First-principles data

Y3ZnCd2In6 [C2/m, #12] / HSE06 / density of states within about 0.4 eV of the Fermi energy 0.305 states/eV per atom / largest normal-mode wavenumber at the simulation cell's Brillouin-zone center 179.8 cm⁻¹ / formation energy referenced to the P4/mmm phases of YZnIn2 and YCdIn2 2.686 meV atom⁻¹
Rb2NaRhBr6 [P-3m1, #164] / PBEsol / mean clamped-ion dielectric constant 3.413 / direction-averaged n(0) 1.847
Pd3In [Pm-3m, #221], uniaxial strain ∥ [001]: +1% / HSE06 / lowest zone-centre optic mode frequency (negative when imaginary) 115.3 cm⁻¹
Zr4RuPd [P4/mmm, #123] / PBEsol / resistivity ρ at 300 K 29.2 uOhm cm
CdPbS2 [P4/mmm, #123] / PBEsol / density of states within about 0.4 eV of the Fermi energy 0.150 states/eV per atom / largest normal-mode wavenumber at the simulation cell's Brillouin-zone center 192.1 cm⁻¹ / formation energy referenced to the Fm-3m phases of PbS and CdS 72.09 meV atom⁻¹
La2GaAl [R3m, #160] / rVV10 / formation energy from the elements -0.31 eV per atom
chalcopyrite silver aluminium sulfide, uniaxial [001] strain of +2%, laterally clamped / r²SCAN / lowest zone-centre optic mode frequency (negative when imaginary) 40.14 cm⁻¹ / mean clamped-ion dielectric constant 5.228 / direction-averaged n(0) 2.287 / ne − no -0.061; vs experiment: unstrained AgAlS2 (chalcopyrite, I-42d): refractive index 2.3
Cs2SnCl5I [I4mm, #107] / HSE06 / bulk modulus K 8 GPa
ZrHfN2 [Pmma] / r²SCAN / electron-phonon coupling parameter 0.428 / 300 K electron mean free path 8.109 nm
γ-H4NBr / HSE06+BSE / lowest direct exciton binding energy 0.573 eV / lowest bright exciton energy 5.104 eV / real part of the complex refractive index at 589 nm with excitonic effects 1.863; vs experiment: H4NBr (solid, Pm-3m): refractive index 1.711 (single crystal, at 589.3 nm, 300 K)
Pd2AgAs [Fm-3m, #225] / PBEsol (remark: without LO-TO splitting) / top zone-centre optical mode 179 cm⁻¹
Pb3SiO8 [R-3, #148] / PET-OMat-S (machine-learned potential) / volume 11.8 Å³/atom
AgRhPbS4 [Imma, #74] / PBEsol / modulus of rigidity (Hill average) 29.29 GPa / VRH-averaged elastic modulus E 78.14 GPa / Poisson's ratio (Hill) 0.334 / longitudinal wave velocity of the polycrystalline aggregate 4.328 km/s / S-wave velocity of the polycrystalline material 2.161 km/s / Debye temperature derived from elastic moduli 263.1 K
TiVS3Se [Cm, #8] / rVV10 / density of states within about 0.2 eV of the Fermi energy 0.502 states/eV per atom / spin polarization around the Fermi energy 68.04 % / maximum spin magnetic moment on a single atom 0.973 μ_B
MgY2SnN4 [I-42m, #121] / HSE12s / lowest zone-centre optic mode frequency (negative when imaginary) 172.5 cm⁻¹
zirconium(IV) sulfide [R-3m, #166] / HSE06+D3(BJ) / volume 21.6 Å³/atom
magnesium telluride [R-3m, #166] / r2SCAN+D3(BJ) / lowest zone-centre optic mode frequency (negative when imaginary) 63.85 cm⁻¹
tantalum disilicide [P4/nmm, #129] / LDA / density of states within about 0.2 eV of the Fermi energy 0.332 states/eV per atom
SbClBr2 [P1, #1] / r2SCAN+D3(BJ) / volume 34.8 Å³/atom
MoCu4Al3 [P4/mmm, #123] / PBEsol / lowest zone-centre optic mode frequency (negative when imaginary) 118.6 cm⁻¹
Ta2Ti2GeSi [P4mm, #99] / HSE06 / formation energy from the elements -0.58 eV per atom
PdIn2 [Fm-3m] / HISS / density of states within about 0.2 eV of the Fermi energy 0.312 states/eV per atom / mean carrier speed at the Fermi energy 14.24 10⁵ m/s / modulus of rigidity (Hill average) 27.53 GPa / VRH-averaged elastic modulus E 75.00 GPa / C11 125.2 GPa / C12 73.28 GPa
HfSiC2 [P63mc, #186], at a pressure of 2.5 GPa / DD-r2SCANH / theoretical direct gap Eg,dir 1.831 eV
TaRh [P4/mmm, #123] / PET-MAD-S 1.6 (machine-learned potential) / volume 15.6 Å³/atom